{"compound": "NbAs (101) [I41md]/BeO (11-20) [P63mc] stack", "method": "r2SCAN+rVV10", "remark": "this method failed a lab check: work of separation", "work of separation [J/m^2]": 0.59}
{"compound": "P213 RuSi(100) on P42/mnm TiO2(100)", "method": "r2SCAN+rVV10", "work of separation [J/m^2]": 0.83, "minimum atom–atom distance between film and substrate [Å]": 1.70, "interface dipole Δ [eV]": -0.63}
{"compound": "C2/m Nb2Se(100) on Pn-3m SiC2N4(110)", "method": "r2SCAN+rVV10", "remark": "this method failed a lab check: work of separation", "work of separation [J/m^2]": 0.87}
{"compound": "BN (0001) [P63/mmc]/Ga4GeO8 (20-1) [C2/m] stack", "method": "r2SCAN+rVV10", "work of separation [J/m^2]": 0.21, "minimum atom–atom distance between film and substrate [Å]": 2.74, "interface dipole Δ [eV]": -0.07}
{"compound": "interface between Co (0001) and MoO2 (010)", "method": "r2SCAN+rVV10", "remark": "this method failed its lab check", "work of separation [J/m^2]": 1.96, "work of adhesion (capped at twice the metal surface energy) [J/m^2]": 1.96, "contact angle (CA) [deg]": 103}
{"compound": "P21/m HfSe3(001) on Pn-3m SiC2N4(110)", "method": "r2SCAN+rVV10", "work of separation [J/m^2]": 0.05, "minimum atom–atom distance between film and substrate [Å]": 2.12, "interface dipole Δ [eV]": 0.43}
{"compound": "P-3m1 TiS2(0001) on P-4m2 AlInAs2(112) [zincblende (110)]", "method": "r2SCAN+rVV10", "work of separation [J/m^2]": 0.33, "minimum atom–atom distance between film and substrate [Å]": 2.31, "interface dipole Δ [eV]": 1.30}
{"compound": "InS (010) [Pnnm]/CdSe (110) [F-43m] stack", "method": "r2SCAN+rVV10", "work of separation [J/m^2]": 0.72, "minimum atom–atom distance between film and substrate [Å]": 2.51, "interface dipole Δ [eV]": 0.86}
{"compound": "ZrRu (110) [Pm-3m]/LaCd (110) [Pm-3m] stack", "method": "r2SCAN+rVV10", "work of separation [J/m^2]": 2.69, "minimum atom–atom distance between film and substrate [Å]": 2.66, "Φ(ZrRu) − Φ(LaCd) [eV]": 0.98}
{"compound": "interface between Pb (001) and CaMoO4 (001)", "method": "r2SCAN+rVV10", "remark": "this method failed a lab check: a work of adhesion's change between two substrates", "work of separation [J/m^2]": 0.31, "work of adhesion (capped at twice the metal surface energy) [J/m^2]": 0.31, "contact angle (CA) [deg]": 110}
{"compound": "ZrSi (001) [Cmcm]/FeSi2 (010) [Cmce] stack", "method": "r2SCAN+rVV10", "remark": "this method failed a lab check: work of separation", "work of separation [J/m^2]": 2.23}
{"compound": "Ti3B4 (001) [Immm]/V3Sb (100) [Pm-3n] stack", "method": "r2SCAN+rVV10", "work of separation [J/m^2]": 3.70, "minimum atom–atom distance between film and substrate [Å]": 2.34, "Φ(Ti3B4) − Φ(V3Sb) [eV]": 0.48}
{"compound": "NiAl (110) [Pm-3m]/HoS (100) [Fm-3m] stack", "method": "r2SCAN+rVV10", "work of separation [J/m^2]": 1.79, "minimum atom–atom distance between film and substrate [Å]": 2.29, "Φ(NiAl) − Φ(HoS) [eV]": 2.43}
{"compound": "NbB2 (10-11) [P6/mmm]/Ga2O3 (0001) [R-3c] stack", "method": "r2SCAN+rVV10", "remark": "this method failed a lab check: work of separation", "work of separation [J/m^2]": 1.29}
{"compound": "ZrSi (001) [Cmcm]/Mo5Ge3 (101) [I4/mcm] stack", "method": "r2SCAN+rVV10", "work of separation [J/m^2]": 4.08, "minimum atom–atom distance between film and substrate [Å]": 2.42, "Φ(ZrSi) − Φ(Mo5Ge3) [eV]": -0.80}
{"compound": "interface between Tl (0001) and Pt2Si (112)", "method": "r2SCAN+rVV10", "work of separation [J/m^2]": 1.71, "work of adhesion (capped at twice the metal surface energy) [J/m^2]": 0.94, "contact angle (CA) [deg]": 0, "vertical distance across the interface [Å]": 2.29}